Computed values

With r²SCAN+rVV10, we obtain for NaLa5S8 (I-4) a theoretical density of 4.89 g/cm³, an energy above the convex hull of competing phases of -18 meV per atom and a cohesive energy per atom of 5.79 eV atom⁻¹.

With r2SCAN, we obtain for Pd3Cu22Ag2Au9 (No. 12) a theoretical density of 12.49 g/cm³, an energy above the convex hull of competing phases of 33 meV per atom, a cohesive energy per atom of 3.78 eV atom⁻¹ and a DOS at EF of 0.25 per eV per atom.

Calculations on Zr4Ru7Si2Sb2 (No. 35) with PBEsol yield a theoretical density of 9.40 g/cm³, an energy above the convex hull of competing phases of 91 meV per atom and a DOS at EF of 0.14 per eV per atom.

Calculations on Li6Pb2O7 (No. 2) with r2SCAN yield a theoretical density of 5.53 g/cm³, an energy above the convex hull of competing phases of 16 meV per atom and a cohesive energy per atom of 3.99 eV atom⁻¹.

Calculations on CsYbGaSe3 (No. 63) with r2SCAN yield a theoretical density of 5.35 g/cm³, an energy above the convex hull of competing phases of 37 meV per atom, a cohesive energy per atom of 3.69 eV atom⁻¹ and a DOS at EF of 0.68 per eV per atom.

Calculations on Li2LuSiN3 (No. 12) with r2SCAN yield a theoretical density of 5.57 g/cm³, an energy above the convex hull of competing phases of 180 meV per atom and a cohesive energy per atom of 5.00 eV atom⁻¹.

With r2SCAN, we obtain for TmCu4Cd (No. 216) a theoretical density of 9.97 g/cm³, an energy above the convex hull of competing phases of -72 meV per atom and a DOS at EF of 0.44 per eV per atom.

With r2SCAN, we obtain for MnPd2Zn (No. 139) a theoretical density of 9.64 g/cm³, an energy above the convex hull of competing phases of 4 meV per atom, a cohesive energy per atom of 3.79 eV atom⁻¹ and a DOS at EF of 0.15 per eV per atom.

With r2SCAN, we obtain for Y4Ga2SiSb (No. 63) a theoretical density of 5.37 g/cm³, an energy above the convex hull of competing phases of 46 meV per atom, a cohesive energy per atom of 4.60 eV atom⁻¹ and a DOS at EF of 0.56 per eV per atom.

With r2SCAN, we obtain for BaLuHO2 (No. 74) a theoretical density of 7.40 g/cm³, an energy above the convex hull of competing phases of 45 meV per atom and a cohesive energy per atom of 5.53 eV atom⁻¹.

With r2SCAN, we obtain for HfIn (No. 63) a theoretical density of 11.14 g/cm³, an energy above the convex hull of competing phases of 59 meV per atom, a cohesive energy per atom of 4.61 eV atom⁻¹ and a DOS at EF of 0.59 per eV per atom.

Calculations on Cd4SiTe6 (No. 9) with r²SCAN+rVV10 yield a theoretical density of 5.81 g/cm³, an energy above the convex hull of competing phases of 9 meV per atom and a cohesive energy per atom of 2.68 eV atom⁻¹.

Calculations on La4Ti26N39 (No. 1) with r2SCAN yield a theoretical density of 4.54 g/cm³, an energy above the convex hull of competing phases of 83 meV per atom and a cohesive energy per atom of 6.31 eV atom⁻¹.

Calculations on LaPd15Bi4 (P4/mmm) with r2SCAN yield a theoretical density of 12.19 g/cm³, an energy above the convex hull of competing phases of 33 meV per atom, a cohesive energy per atom of 4.06 eV atom⁻¹ and a DOS at EF of 0.53 per eV per atom.

With r2SCAN, we obtain for Pd5Pb (No. 164) a theoretical density of 12.63 g/cm³, an energy above the convex hull of competing phases of 12 meV per atom, a cohesive energy per atom of 4.09 eV atom⁻¹ and a DOS at EF of 0.76 per eV per atom.

Calculations on IrSiS (No. 14) with r2SCAN yield a theoretical density of 8.77 g/cm³, an energy above the convex hull of competing phases of -24 meV per atom and a cohesive energy per atom of 5.62 eV atom⁻¹.

Calculations on ordered GaGe0.5Si0.5Se (No. 160) with r²SCAN+rVV10 yield a theoretical density of 4.67 g/cm³, an energy above the convex hull of competing phases of 7 meV per atom and a cohesive energy per atom of 3.84 eV atom⁻¹.

Calculations on TlTaF8 (Fmm2) with r²SCAN+rVV10 yield a theoretical density of 6.87 g/cm³, an energy above the convex hull of competing phases of 1 meV per atom and a cohesive energy per atom of 4.70 eV atom⁻¹.

With r²SCAN+rVV10, we obtain for CsK4Zr8W52Bi8 (No. 123) a theoretical density of 12.08 g/cm³, an energy above the convex hull of competing phases of 105 meV per atom, a cohesive energy per atom of 7.02 eV atom⁻¹ and a DOS at EF of 0.38 per eV per atom.

Calculations on ZrSiO (No. 129) with PBEsol yield a theoretical density of 5.76 g/cm³, an energy above the convex hull of competing phases of 252 meV per atom and a DOS at EF of 0.21 per eV per atom.

Calculations on RhBiSb (No. 14) with r2SCAN yield a theoretical density of 10.21 g/cm³, an energy above the convex hull of competing phases of -11 meV per atom, a cohesive energy per atom of 3.80 eV atom⁻¹ and a DOS at EF of 0.09 per eV per atom.

With r2SCAN, we obtain for KCo2S2 (No. 139) a theoretical density of 3.98 g/cm³, an energy above the convex hull of competing phases of 17 meV per atom, a cohesive energy per atom of 3.98 eV atom⁻¹ and a DOS at EF of 0.37 per eV per atom.

With r²SCAN+rVV10, we obtain for Ba4La(BO3)3Te (No. 20) a theoretical density of 5.30 g/cm³ and a cohesive energy per atom of 6.35 eV atom⁻¹.

When BaS2 (C2/c) is measured, the density is 3.84 g/cm³ (YbS2 type, single crystal, X-ray density, X-ray diffraction). Calculations on BaS2 (No. 15) with r²SCAN+rVV10 yield a theoretical density of 3.82 g/cm³ and a cohesive energy per atom of 4.48 eV atom⁻¹.

With r2SCAN, we obtain for Mn4Fe10Hg3 (No. 115) a theoretical density of 9.38 g/cm³, an energy above the convex hull of competing phases of 59 meV per atom, a cohesive energy per atom of 3.53 eV atom⁻¹ and a DOS at EF of 0.65 per eV per atom.

With r2SCAN, we obtain for Ti3AgAu2Al3 (No. 63) a theoretical density of 8.15 g/cm³, a cohesive energy per atom of 4.26 eV atom⁻¹ and a DOS at EF of 0.577 per eV per atom.

When GaTe (monoclinic, C2/m) is measured, the density is 5.44 g/cm³. With r²SCAN+D4, we obtain for GaTe (Cmc21) a theoretical density of 5.30 g/cm³ and an energy above the convex hull of competing phases of -88 meV per atom.

With optB86b-vdW, we obtain for Bi5InO6(NO3)4F2 (No. 3) a theoretical density of 6.59 g/cm³ and an energy above the convex hull of competing phases of 27 meV per atom.

Calculations on BeZrN2 (No. 8) with r2SCAN yield a theoretical density of 4.85 g/cm³ and a cohesive energy per atom of 6.16 eV atom⁻¹.

In experiments on ScAlO3 (perovskite, Pnma), the density is 4.28 g/cm³. With r2SCAN, we obtain for ScAlO3 (No. 194) a theoretical density of 3.85 g/cm³, an energy above the convex hull of competing phases of 24 meV per atom and a cohesive energy per atom of 6.79 eV atom⁻¹.

With r2SCAN, we obtain for NaLa7Zr6N14 (R-3) a theoretical density of 6.94 g/cm³, an energy above the convex hull of competing phases of 53 meV per atom, a cohesive energy per atom of 6.26 eV atom⁻¹ and a DOS at EF of 0.21 per eV per atom.

Calculations on KCuHfSe3 (No. 63) with r2SCAN yield a theoretical density of 5.96 g/cm³, an energy above the convex hull of competing phases of -25 meV per atom and a cohesive energy per atom of 4.41 eV atom⁻¹.